First-principles data

[LC-ωPBE] an As dangling bond (backed by one As, one Ga and one In) near the interface of Al2O3 on As-terminated In0.5Ga0.5As(001), 1.4 Å into the In0.5Ga0.5As from interface 2, the lower As-terminated (001) face of In0.5Ga0.5As against Al2O3, total charge 0, reaction: among the atoms of As• + HCl, a step that breaks As-H and forms As-H (remark: one path at one site in one model; the dangling bond's spin starts on another atom; not checked against measurements): reaction energy, ΔE = -0.01 eV
[rev-vdW-DF2] NH3 adsorbed on Mo(110) with a precoverage of 1.7 C6H6 nm⁻², A = 1.75 nm² (remark: this method missed its lab check on clean surfaces): Ead (negative = bound) = -0.86 eV
[r2SCAN+rVV10] a-Si3N4 with an areal density of 4.3 per nm² for NH2 and 4.3 per nm² for NH, GeCl4 adsorbed, supercell area of 1.16 nm² (remark: includes a surface proton's move; one patch of a glass that a learned potential made; the slab has a lower form): closest approach of the molecule's Ge to any surface N atom = 1.80 angstrom, closest approach of the molecule's Cl to any surface H atom = 2.24 angstrom, maximum Ge-Cl bond elongation upon adsorption = 14 %, Bader charge of the adsorbate = -0.37 e
[ωB97X-D3(BJ)] reactant complex of the gas-phase ligand exchange Ir(EtCp)(chd) + Al(CH3)3 → Ir(CH3)(chd) + Al(EtCp)(CH3)2, singlet; chd: 1,3-cyclohexadiene: entropy with respect to the infinitely separated reactants (298 K, 1 bar) = -196.1 J/(mol K), length of the additional Ir-Al bond between the two reactants = 3.02 angstrom, Mayer bond order (MBO) of the additional Ir–Al bond linking the reactants = 0.14, sum of Hirshfeld atomic charges Σq over the fragment from reactant 1 = 0.29 e
[HSE06-D3(BJ)//r2SCAN+rVV10] H-passivated Si(100)-(2×1), each dimer atom bonded to one H, reaction Si-H* + SiMe3(NMe2) → Si-NMe2* + SiHMe3 (ligand's swap with surface hydrogen), surface supercell of 1.18 nm² (remark: not checked against measurements): binding energy before reaction (negative if bound) = -0.56 eV, reaction energy from separated reactants to separated products = -0.09 eV, energy of the adsorbed products relative to the separated reactants, before desorption = -0.47 eV, desorption energy of the gas-phase product = 0.38 eV
[HSE06] MgO [Fm-3m, No. 225], N incorporated on the O sublattice, charge +2, spin 1/2, about C2v symmetry, nucleus: N with 1 O at 1.46 Å and 4 Mg at 1.98 to 2.33 Å, part of the defect and with the most spin (remark: this charge is never the stable one): p-orbital spin population in the atom's PAW sphere = 0.494 electrons
[ωB97M-V//ωB97X-D3(BJ)] gaseous SiMe, name: methylsilicon (remark: not checked against measurements): VIE = 6.89 eV, adiabatic IP = 6.79 eV, electron affinity (vertical) = 0.63 eV, anion vertical detachment energy = 0.76 eV
[DD-PBE0 on r2SCAN+rVV10 geometries] (Be, Ta) co-doped anatase TiO2 (1 Be_Ti + 2 Ta_Ti in 8 f.u.), stress-free P1 structure, lowest-energy arrangement identified (remark: not checked against measurements): theoretical Eg = 3.82 eV
[optB88-vdW//rev-vdW-DF2] MoHCp adsorbed on Si-terminated tetragonal MoSi2(112) (remark: the same calculation in rev-vdW-DF2 missed its lab check): formation energy (reference species: Mo(s), CH4(g), H2(g)) = 3.76 eV
[optB88-vdW//rev-vdW-DF2] CH3CHCHC* dissociation to CH3CCHC* and H* on NiSi(010) with mixed Ni/Si termination (indexed with b < a < c) (remark: the same calculation in rev-vdW-DF2 missed its lab check): forward activation barrier from the adsorbed reactant = 1.35 eV
[HSE06 band edges on the r2SCAN+rVV10 line-up] a shorted capacitor of tetragonal (P4mm) PbTiO3 (001) between Al(001) electrodes, 17 cation planes thick, ending in TiO2, fcc Al strained to fit the film, abrupt single-domain model (remark: this method missed its lab check; sensitive to the k-mesh; carriers spilled into the film in r2SCAN+rVV10, so barriers and fields reflect a pinned band edge, not the interface): Φn (P pointing away from the interface) = 0.39 eV, φBn at the interface where P points from the film into the electrode = 0.24 eV, hole injection barrier at the electrode from which the polarization points away = 2.48 eV, EF − EV at the interface that the polarisation points towards = 2.64 eV
[ωB97M-V without VV10//ωB97X-D3(BJ)] gaseous AsFBr2, name: dibromofluoroarsine (remark: not checked against measurements): isotropic static electronic polarizability = 11.3 Å³
[ωB97M-V/SMD//B3LYP-D4 with 12 explicit outer waters] [Cr(H2O)6]3+ cation in aqueous media, quartet state, octahedral geometry: ⟨Σq_IAO⟩ of the outer waters = 1.02 e
[LAK on r2SCAN geometries] amorphous Ga-Zn oxide (Ga:Zn = 1:2), Zn atom (bonded to 4 O; 3.59 Å from the defect) at an O vacancy holding two H (charge +2; as one H on metal and a hydroxyl; the missing O was bonded to 1 Ga and 3 Zn; nearest metals Ga at 1.9 Å, Zn at 1.9 Å, Zn at 2.1 Å, Zn at 2.8 Å and Zn at 3.3 Å) (remark: such values missed their lab check; a learned potential made the glass): C_Q (e²qQ/h) of ⁶⁷Zn = 28.1 MHz
[transition-state theory on optB88-vdW//r2SCAN+rVV10] amorphous SiO2 with 4.1 OH/nm², diethyl disulfide adsorbed, supercell area of 1.45 nm² (remark: not checked against measurements; one patch of a glass that a learned potential made; the slab has a lower form): Arrhenius activation energy of molecular desorption at 250 °C = 1.17 eV, 150 °C rate constant for desorption as the intact molecule, as log10(k/s⁻¹) = 3.0, 250 °C rate constant for desorption as the intact molecule, as log10(k/s⁻¹) = 5.7, 350 °C rate constant for desorption as the intact molecule, as log10(k/s⁻¹) = 7.5, 450 °C rate constant for desorption as the intact molecule, as log10(k/s⁻¹) = 8.7
[PBE0-D3(BJ)//ωB97X-D3(BJ)] gas-phase dissociation Ru(cod)(CO)2 → Ru(CO)2 + cod, cod: 1,5-cyclooctadiene (remark: not checked against measurements): ΔE_diss(0 K) = 2.75 eV